DFT results

Rb3K2AgSb2 [R-3m] was studied in r2SCAN meta-GGA, where its electron band mass equals 0.20 mₑ.
Within TM, ordered ZnSe0.4Te0.6 [#119] is found to have an electron band mass of 0.11 mₑ.
Within rSCAN, ordered ZnSe0.25Te0.75 [#160] is found to have an electron band mass of 0.13 mₑ.
Within rev-vdW-DF2, WLuN3 [#11] is found to have an electron band mass of 0.44 mₑ.
Within LDA (VWN), Pb3SrS4 [#221] (remark: doubtful: the gap is so narrow that the bands may be inverted) is found to have an electron band mass of 0.12 mₑ.
Within r²SCAN+SOC, Ca3Zn3BiAs2H3 [R3] is found to have an electron band mass of 0.30 mₑ.
Within rSCAN, CdKSb [#194] is found to have an electron band mass of 0.04 mₑ.
Al2Au2SSe3 [#5] was studied in r2SCAN meta-GGA, where its electron band mass equals 0.34 mₑ.
Within TASK, InBr2I [#12] is found to have an electron band mass of 0.52 mₑ.
SnHf2SSe5 [#156] was studied in DFT-LDA (remark: doubtful: the gap is so narrow that the bands may be inverted), where its electron band mass equals 0.41 mₑ.
Within DFT (PBEsol), Al2SeSTe [#9] (remark: doubtful) is found to have an electron band mass of 0.40 mₑ.
BeCd2HgTe4 [I-42m] was studied in GAM, where its electron band mass equals 0.05 mₑ.
PtPdK4S4 [#8] was studied in r2SCAN meta-GGA (remark: doubtful), where its electron band mass equals 0.96 mₑ.
ordered Mg0.2Cd0.8Se [#82] was studied in HSE06 hybrid DFT, where its electron band mass equals 0.14 mₑ.
Within r2SCAN meta-GGA, TlAgTe [#129] is found to have an electron band mass of 0.18 mₑ.
RhCdTlCl6 [#149] was studied in mBJ, where its electron band mass equals 2.42 mₑ.
AgAcOTe [#129] was studied in DFT (PBEsol), where its electron band mass equals 0.17 mₑ.
Within AM05, AuKCl2 [#194] is found to have an electron band mass of 0.71 mₑ.
Bi2OSe2 [#12] was studied in HSE06+D3(BJ), where its electron band mass equals 0.18 mₑ.
Within GAM, GaCuC4PN3 [#160] (remark: doubtful) is found to have an electron band mass of 2.03 mₑ.
BiPbO2F [#11] was studied in r2SCAN meta-GGA, where its electron band mass equals 0.57 mₑ.
Within DFT (PBEsol), Al4As2PSb [#82] (remark: doubtful) is found to have an electron band mass of 0.28 mₑ.
Within SOGGA, BaO4IBr [Aea2] is found to have an electron band mass of 0.70 mₑ.
Mg3BeS2Te2 [#160] was studied in AK13 (remark: doubtful), where its electron band mass equals 0.37 mₑ.
Rb2AsBr5 [I4mm] was studied in BLYP, where its electron band mass equals 0.92 mₑ.
ZnSiN2 [#160] was studied in r²SCAN+D3(BJ), where its electron band mass equals 0.26 mₑ.
YCd2AsO6 [#146] was studied in vdW-DF3-opt2, where its electron band mass equals 0.29 mₑ.
Within DFT (PBEsol), BiYLi2Te4 [#10] (remark: doubtful) is found to have an electron band mass of 0.26 mₑ.
Pb4MgS4Se [#12] was studied in DFT (PBEsol), where its electron band mass equals 0.21 mₑ.
CuAg3Br4 [P-43m] was studied in DFT (PBEsol), where its electron band mass equals 0.13 mₑ.
Within DFT (PBEsol), HfSi3C4 [#38] is found to have an electron band mass of 0.44 mₑ.
Within DFT (PBEsol), BaAsBS4 [C2/m] is found to have an electron band mass of 0.82 mₑ.